Calculated properties

1. an O vacancy with added 2 H near the interface of amorphous SiO2 on amorphous InGaZnO4 (model 2), 1.8 Å into the amorphous SiO2 from interface 2: r2SCAN (remark: one site in one model; not checked against measurements) H binding energy, positive when bound, referenced to 2 separate H_i 5.0 Å into a-SiO₂, E_F at the CBM of a-InGaZnO₄ 0.66 eV